DFT results

We ran optB88-vdW//rev-vdW-DF2 on the reaction Mo(PhEt)2* + O* → Mo(cyclo[C(CHCH3)CHCHCHCHCH])(PhEt)* + OH* on Mo(111) (PhEt: ethylbenzene) (remark: the same calculation in rev-vdW-DF2 missed its lab check; a lower minimum lies just before the saddle) and found that its Ea relative to separately adsorbed reactants is 0.30 eV.
We ran r2SCAN+rVV10//rev-vdW-DF2 on IrCl3* + Zn* → IrCl2* + ZnCl* on Ir(111) (remark: the same calculation in rev-vdW-DF2 missed its lab check; the saddle is only one stage's, and another may be higher; DFT didn't follow the whole path) and found that its Ea relative to separately adsorbed reactants is 0.08 eV.